First-principles data

[vdW-DF2] PdNi5 [P-3m1, trigonal], (10-10) surface plane, t_film = 8.8 Å: work function = 4.9 eV
[r²SCAN+D3(BJ)] Te2As2Se, Sc_Te center in a sheet, 1 out of 24 (remark: doubtful): work function = 4.9 eV
[HSE06 hybrid DFT] HfCuSiAs [P4/nmm, tetragonal], (100) surface plane, t_film = 7.2 Å: work function = 4.6 eV
[r2SCAN meta-GGA] Ti2ZnAl [P4/mmm, tetragonal], (110) surface plane, t_film = 5.9 Å: work function = 3.9 eV